Computed values

tetragonal NbRu5Al4 in No. 123, (110)-oriented surface, 4.3 Å thick film
functional: HSE06
work function: 4.7 eV

Ga4AlP2Sb3 in R3m, Cd substituting for Ga (site 3 of 4), 1 in 16
functional: rMS-RPBEl
remark: doubtful: it includes the strain energy of another functional's geometry
substitution energy: 0.3 eV

cubic CaCu6O8 in No. 225, Va_Cu[0] center, 30-atom simulation cell
functional: PBEsol
density of states within about 0.4 eV of the Fermi level: 0.485 states/eV per atom

monoclinic GeSi12C3 in No. 8, Al_C center (site 1 of 3), 1-in-6 replacement
functional: PBEsol
density of states within about 0.4 eV of the Fermi level: 0.150 states/eV per atom